{"formula": "ZnV2P4O14", "sg": "P-1", "xc": "SevenNet-l3i5 (machine-learned potential)", "compression modulus [GPa]": 61}
{"formula": "TaMoIrAg", "sg": "Pmm2", "xc": "rSCAN", "average DOS within approximately ±0.2 eV of the Fermi level [states/eV per atom]": 0.705, "⟨vF⟩ [10⁵ m/s]": 3.757}
{"formula": "MoW2N3", "sg": "P-62c", "case": "+1% isotropic strain within the (11-20) plane", "xc": "PBEsol", "remark": "doubtful: the cell's symmetry or starting geometry may have kept it from a lower structure", "average DOS within approximately ±0.4 eV of the Fermi level [states/eV per atom]": 0.551, "strain-induced change in total energy [meV/atom]": 4.782}
{"formula": "La2ScAlO6", "sg": "P4/mmm", "xc": "PBEsol", "theoretical bandgap [eV]": 2.9}